Calculated properties

| Crystal | Space group | System | Functional | Result |
|---|---|---|---|---|
| Ga3AlAu2 | Pn-3m | - | PBEsol | heat of formation -0.29 eV atom⁻¹ |
| Ge2Si | Pmn2_1 | (100) facet, 7.8 Å film with H-terminated surfaces | rev-vdW-DF2 | CBM depth below vacuum 3.44 eV |